Computed values

With HSE06 hybrid DFT, we obtain for Hf1 Ni1 Si1 (F-43m) (+2.25% axial strain in the [001] direction) a theoretical band-gap energy of 0.79 eV.
With DFT (PBE), we obtain for ordered Sc0.5Al0.5N (P3m1) a theoretical band-gap energy of 3.13 eV.
Calculations on Ag3 Br1 H5 Li3 (P3m1) with PBE+D3(BJ) yield a density of electronic states g(E) within roughly 0.4 eV on either side of the Fermi level of 0.073 states/eV per atom.
Calculations on Mo3ReS8 (P-6m2) (+3% biaxial strain in the (0001) plane, other dimensions held) with PBE+D3(BJ) yield an E(ε) − E(0) of 18.70 meV per atom and a mean in-plane normal stress in the tension-positive convention of 5.711 GPa.
Calculations on Ga2 Sc1 V1 (Pmmm) with MACE-MPA-0 (machine-learned potential) (remark: without LO-TO splitting) yield an ω_max(Γ) of 228 1/cm.
With DFT-LDA, we obtain for Al3 Cu1 In2 O8 (Cm) an E_form of -2.50 eV atom⁻¹.
Calculations on O6 Pb1 Sn2 Sr1 (P4/mmm) with PBE+U (remark: doubtful) yield a hole effective mass mh* harmonically averaged over directions of 1.443 mₑ.
Calculations on beta-GaS with PBE+D3(BJ) yield a unit cell dimension a of 3.591 Å, a c lattice constant of 15.45 Å, a crystallographic density Dx of 3.920 g/cm3, a ⟨dNN⟩ of 2.341 Å, a shortest S–neighbor distance in the first coordination shell of 2.341 Å and a longest S–X distance (X = first-shell neighbor) of 2.341 Å. Measurements on it find a = 3.59 Å and a density of 3.75 g/cm³ (hexagonal).
With r²SCAN+D3(BJ), we obtain for ordered InP0.75As0.25 (Cm) a conduction-band effective mass of 0.06 mₑ.
Calculations on a two-dimensional (2D) nanosheet of Ge1 Sb2 Se1 Te3 (uniaxial strain εxx = +1%, x ∥ shortest lattice vector) with PBE0@PBE (remark: doubtful) yield an EA of 4.82 eV.
Calculations on Ir1 Mn2 Pd1 (C2/m) (+2% (001) biaxial strain) with PW91 yield a net magnetization of 0.00 Bohr magnetons per atom.
With DFT (PBEsol), we obtain for ZrSiGe2 (Pmm2) (remark: without LO-TO splitting) an ω_max(Γ) of 351 1/cm.